First-principles data

At the HSE level, rhombohedral Mg3WO6 (magnesium tungsten oxide) in R3, #146 shows a calculated direct band gap of 5.01 eV.